First-principles data

According to RPBE, a 4-atom Sb cluster on Ru(0001), with a quarter layer of O in hcp hollows (2×2) (lowest form found, unreacted with the surface) (remark: the same calculation in r2SCAN+rVV10 missed its lab check; rests on an intact structure that is metastable against reacting with the surface) has an energy to split into adsorbed clusters of 2 and 2 atoms of -0.37 eV.
According to HSE06+D3(BJ)//r²SCAN+rVV10, Mn4 cluster adsorbed on clean InP(110) (lowest form found, unreacted with the surface) (remark: the same calculation in r2SCAN+rVV10 missed its lab check; an atom lies within the surface; includes a change of depth between the clusters; rests on an intact structure that is metastable against reacting with the surface; its magnetic state differs between methods) has an energy to split into adsorbed clusters of 2 and 2 atoms of 1.56 eV.
At the PBEsol level, a cluster of 4 Sn atoms on the 2×1-reconstructed Si(100) surface with one H adsorbed on each dimer atom (lowest form found, unreacted with the surface) (remark: the same calculation in r2SCAN+rVV10 missed its lab check; rests on an intact structure that is metastable against reacting with the surface) shows an energy to split into adsorbed clusters of 2 and 2 atoms of 1.78 eV.
According to HSE06+D3(BJ)//r²SCAN+rVV10, the Mg_n cluster (n = 4) on silylated α-cristobalite SiO₂(101) (OSiMe3 coverage 2.4 nm⁻², OH coverage 2.4 nm⁻²) (lowest form found, unreacted with the surface) (remark: the same calculation in r2SCAN+rVV10 missed its lab check; includes a change of depth between the clusters) has an energy to split into adsorbed clusters of 2 and 2 atoms of 0.25 eV.